First-principles data

one-shot HSE06 on r2SCAN+rVV10 orbitals and geometries run on a free-standing (111) film of 6 cation layers cut from monoclinic (P21/c) HfO2, bare, doped with 2 Gd for Hf and 1 O vacancy per 49 Å² cell, dopants in the middle layers (remark: not checked against measurements; the k-mesh can miss a band edge; 4f levels left out) finished: ionization energy of the surface with the higher vacuum level = 7.93 eV, ionisation energy on the lower-vacuum-level side = 7.69 eV, higher-vacuum-level-side electron affinity = 2.72 eV, E_vac − E_CBM on the side where the vacuum level is lower = 2.48 eV, calculated energy gap (counting any surface states) = 5.21 eV
RPBE run on Sigma 3 (111)[1-10] symmetric tilt grain boundary in RhAl of CsCl type, pulled along its normal at 0 K with the lateral lattice held, 28-site bicrystal 4.2 Å across at its narrowest with boundaries 12 Å apart (remark: not checked against measurements) finished: change in ideal tensile strength relative to the perfect crystal pulled the same way in its primitive cell = -32.0 %
rev-vdW-DF2 run on fluorine outdiffusion at silicon-terminated tetragonal WSi₂(112), the most weakly bound atom of an adsorbed layer of 9.7 F atoms/nm² (8 per cell), with the others left on the surface, from its most stable site up to 2.15 Å deep to that on the surface (remark: not checked against measurements; a host atom moved far off its site; metastable, as a structure with a displaced host atom lies lower; a lower minimum on the inner side makes the barrier from there higher; the saddle leads to a state with a displaced host atom; the saddle leads to a state with another adatom moved) finished: rate prefactor ν at 300 °C = 5e+12 s⁻¹
RPBE on r2SCAN geometries run on Ru₂Al₃ (I4/mmm), vacancy-mediated Ru self-diffusion, self-diffusion (remark: not checked against measurements; activation energies built on it missed their lab check) finished: Em in the (001) plane = 2.86 eV, upper bound on the migration barrier for three-dimensional diffusion = 6.18 eV
PBEsol run on Zn at the W(001)/TiN(001) coincidence interface, one solute atom per 0.80 nm², matched at 8:9 surface cells, rotated by 45°, TiN strained by -0.2% and -0.2% (remark: the same calculation in r2SCAN missed its lab check; an idealized interface, with no sites tried inside the TiN) finished: change in Griffith work of interfacial separation per solute atom (Rice-Wang, negative if embrittling), solute on the TiN fracture surface = 2.09 eV
harmonic transition-state theory on optB88-vdW//rev-vdW-DF2 run on reaction cyclo[CH2CH2CH2CH2CH]* → cyclo[CH2CH2CH2CHCH]* + H* on Mo/N-terminated β-Mo2N(001) (remark: the same calculation in rev-vdW-DF2 missed its lab check on barriers) finished: log10(kf/s⁻¹) at 200 °C = 8.6, log10(kf/s⁻¹) at 300 °C = 9.3, log10(kf/s⁻¹) at 400 °C = 9.8, log10 of the reverse rate constant in s⁻¹ at 300 °C, per site at unit coverages = 5.7
HISS run on diamond (C), substitutional Sc atom (ScC), net spin 1 μB at charge 0 and 0 μB at charge -1 (remark: such values missed their lab check) finished: E_rel (q = 0, from the q = -1 geometry) = 0.45 eV, S (q = 0, from the q = -1 geometry) = 14, effective phonon energy at charge 0, 0/-1 configuration coordinate = 31 meV, E_rel (q = -1, from the q = 0 geometry) = 0.34 eV, S (q = -1, from the q = 0 geometry) = 13, effective phonon energy at charge -1, 0/-1 configuration coordinate = 27 meV
r2SCAN on r2SCAN+rVV10 geometries run on monoclinic HfO₂(-111) hydroxylated to 2.3 bridged and 2.3 terminal OH groups/nm², surface O atom (bonded to H and Hf, and to Ga of the adsorbate; 0.1 Å above the adsorbate-free surface's top heavy atom) beside the adsorbed product of the step O-H* + GaEt3 → O-GaEt2* + C2H6, coverage 0.76 per nm² (remark: the product may have lower forms) finished: ground-state Bader charge of O = -1.32 e, Bader charge of O with the core hole (hole charge included) = -0.83 e
RPBE//r2SCAN+rVV10 run on hydroxylated rutile SnO2(110), with 4.7 terminal OH and 4.7 bridging OH per nm², reaction O-H* + O-Sn(iPr)(NMe2)2* → (O)2Sn(iPr)(NMe2)* + HNMe2 (later ligand exchange; following O-H* + Sn(iPr)(NMe2)3 → O-Sn(iPr)(NMe2)2* + HNMe2; the grafted Sn is bonded to one O of the surface), 1.29 nm² cell (remark: not checked against measurements; sensitive to the slab's thickness) finished: reaction energy ΔEr to the isolated products = -0.57 eV, surface reaction energy excluding product desorption = -0.54 eV, energy cost of desorbing the gaseous product from the surface = -0.03 eV
r2SCAN-D4//ωB97X-D3(BJ) run on gas-phase abstraction Mo((CH3)3CN)2Cl2 + CH3 → Mo((CH3)3CN)2Cl + CH3Cl (remark: the same calculation in ωB97M-V missed its lab check on transition metals' reaction enthalpies) finished: enthalpy of reaction at 298 K = 87.1 kJ/mol
DD-PBE0 on HSE06 geometries run on monoclinic ZrO₂ (P2₁/c), Ti–O complex (Ti(Zr)–Oᵢ), charge -1, spin 1/2, about C1 symmetry, nucleus: O with 3 Zr at 2.05 to 2.18 Å, 2.53 Å from the atom with the most spin (remark: this charge is never the stable one) finished: isotropic hyperfine parameter a for ¹⁷O = -7.32 MHz, anisotropic ¹⁷O hyperfine coupling constant b (A∥ = a + 2b) = -5.97 MHz, spin-up minus spin-down electron count in the atom's Voronoi cell = 0.033 electrons
RPBE//rev-vdW-DF2 run on the reaction CHC* → CH* + C* on Al-terminated NiAl(100) finished: activation barrier relative to the adsorbed reactant = 1.49 eV
RPBE on r2SCAN geometries run on Ti2AlC (P63/mmc), Be on C's site (remark: not checked against measurements) finished: solution energy of Be relative to bulk Be and diamond = 4.12 eV
detailed balance with unit sticking on optB88-vdW//rev-vdW-DF2 run on Ir(EtCp)(cod) adsorbed on Ir(100), cod: 1,5-cyclooctadiene (remark: the same calculation in rev-vdW-DF2 missed its lab check on binding energies) finished: lg(k_des/s⁻¹) at T = 200 °C = -1.1, lg(k_des/s⁻¹) at T = 300 °C = 2.2, lg(k_des/s⁻¹) at T = 400 °C = 4.5
optB88-vdW//rev-vdW-DF2 run on Cu(hfac)(cod) adsorbed on Al-terminated θ-CuAl2(001) precovered with 1.6 hfac per nm², 1.83 nm² cell, cod: 1,5-cyclooctadiene, hfac: hexafluoroacetylacetonate (remark: the same calculation in rev-vdW-DF2 missed its lab check on clean surfaces; the surface itself rearranges; the layer rearranges into a higher form than its reference, and a lower one may exist; an adsorbed state may be short-lived; it may split as it lands; a bond is so stretched that an adsorbate may be little more than its pieces; the clean surface was searched harder than the layer; it binds differently on the clean surface) finished: change in adsorbate binding energy from the clean surface (positive = weakened, negative = strengthened) = 0.39 eV
ωB97M-V/C-PCM//B3LYP-D4 run on Cd–Se oxidation by Br₂(aq) in CdSe modeled as the Cd(OH)(H₂O)₂-SeH cluster, 3 further explicit waters, etchant at 1 mol/L, multistep oxidation (remark: this method missed its lab check; includes the metal's uptake of water; the metal may hold too few waters) finished: free energy of the pre-reaction complex with respect to the isolated reactants at 25 °C = -5.4 kJ/mol, Gibbs energy of intermediate II relative to the separated reactants, post-oxidant-cleavage, bond intact, no new non-water group on the metal, 25 °C = -90.9 kJ/mol, Gibbs energy of the third intermediate relative to the separated reactants (with the bond whole and no new group other than water on the metal after the oxidant has split, 25 °C) = -106.9 kJ/mol, TS4 Gibbs free energy w.r.t. reactants at infinite separation (Cd–Br bond making, 25 °C) = -100.9 kJ/mol, Gibbs energy of the fourth intermediate relative to the separated reactants (with the bond whole and a new group other than water on the metal after the oxidant has split, 25 °C) = -117.5 kJ/mol, relative Gibbs energy of the post-reaction complex (25 °C, separated reactants as zero) = -185.8 kJ/mol
DD-r2SCAN run on ordered Hf₀.₅Zr₀.₅O₂ (Pc), Y–vacancy complex (YZr–VO), on the O site with 1 Hf + 2 Zr neighbours at a mean 2.11 Å, net spin 0 μB at charge -1 and 1 μB at charge -2, in a metastable form at charge -1 (remark: one charge is never the lowest (negative U); the pair isn't bound at some charges; such barriers missed their lab check, and real ones can be far lower) finished: ΔEb for electron capture, q = -1 (classical, from potential energy curves along the configuration coordinate) = 0.01 eV, Marcus activation energy for electron capture by the defect in charge state -1 = 0.02 eV
PBEsol run on Mg at the coincidence-site interface formed by Cu(111) and 3C-SiC(-1-1-1) with C termination, one solute atom per 0.72 nm², matched at 13:9 surface cells, rotated by 13.9°, SiC strained by -1.4% and -1.4% (remark: the same calculation in r2SCAN missed its lab check; an idealized interface, with no sites tried inside the SiC) finished: change in Griffith work of interfacial separation per solute atom (Rice-Wang, negative if embrittling), solute on the copper fracture surface = 0.35 eV
LAK on r2SCAN geometries run on amorphous 4:1:1 indium-gallium-zinc oxide, In atom (neighbours O at 2.08, 2.10, 2.14, 2.17 and 2.21 Å; nearest metal Zn at 3.16 Å; 2.41 Å from the defect) at an O vacancy (charge +2; the missing O was bonded to 2 In and 1 Ga; nearest metals Ga at 2.2 Å, In at 2.3 Å, In at 2.4 Å, Zn at 3.0 Å and In at 3.0 Å) (remark: such values missed their lab check, which had only other elements; a learned potential made the glass; includes a lasting rearrangement of the glass) finished: C_Q (e²qQ/h) of ¹¹⁵In = 253 MHz, EFG tensor asymmetry = 0.54
ωB97M-V/C-PCM//B3LYP-D4 run on the aqueous cleavage of the Y-O bond of Y(OH)F(H2O)-OY(OH)2(H2O) (a cluster model of Y2O3) by HCl, 3 further explicit waters, etchant at 1 mol/L, its parts already together, a path on which the metal first binds the new group (remark: this method missed its lab check; the change with temperature is unreliable; the metal has fewer neighbors than in many solids, so may react far more easily than its film; the metal may hold too few waters; ωB97M-V's barriers on metals are below measured ones; forms with a further bridge, which can be much lower, were left out) finished: log10 of the Eyring rate constant per bond (s⁻¹) at 80 °C and 1 M preassociated etchant = 2.1
RPBE//r2SCAN+rVV10 run on F-terminated Si(100)-(2×1) (one F per dimer atom), etch step (*Si)SiF3 + Br2(g) → *SiBr + SiBrF3(g) (Br2 breaking the last Si-Si back bond; once the site has reacted with 2 F2), 1.18 nm² cell (remark: not checked against measurements) finished: initial-state adsorption energy Ead (negative for binding) = 0.19 eV
r2SCAN with HSE06 band edges run on trigonal LiNbO₃, substitutional Mn on the Nb site (MnNb), with the pure elements as reservoirs (remark: not checked against measurements) finished: defect formation energy E^f for a mid-gap Fermi level = 4.76 eV, most stable charge state with the Fermi level at midgap = -1 e
transition-state theory on r2SCAN+rVV10 with PBEsol's prefactor run on isolated Ta adatom on Hf(0001) (remark: this method missed its lab check on barriers; the slab's magnetism may be an artefact; only a scale, as the barrier is under 3 kT) finished: single-path hopping rate in the most favorable direction at 100 °C = 1.2e+11 s⁻¹, single-path hopping rate in the most favorable direction at 250 °C = 2.4e+11 s⁻¹, single-path hopping rate in the most favorable direction at 400 °C = 3.5e+11 s⁻¹
HSE06 run on interstitial H near the a-Al₂O₃/a-SiO₂ interface, 3.0 Å into the amorphous Al2O3 from interface 1, bonded to 1 O at charge +1, bonded to 2 Al at charge -1 (remark: one site in one model; shallow levels aren't counted; its depth differs with its charge) finished: stable defect charge at EF − EV = 0, with EV that of a-Al₂O₃ = 1 e, stable charge state with the Fermi level at the conduction band minimum of a-Al₂O₃ = -1 e